DFT results

Formula; Space group; System; Theory; Density of states within about 0.4 eV of the Fermi level [states/eV per atom]
Ti (titanium); #12; Ta at a substitutional site (Ta_Ti) (site 1 of 2), 1 in 36; r²SCAN+SOC; 1.263
Sc6Se5S; C2/m; -; hybrid DFT (HSE06); 0.185
Ti₄AlCN₂; #194; Pb-for-Al substitution (Pb_Al), 25% Pb; DFT-LDA; 0.430
AlB2-type vanadium diboride; #191; W-for-vanadium substitution (W_V), 1 in 8; DFT (PBEsol); 0.391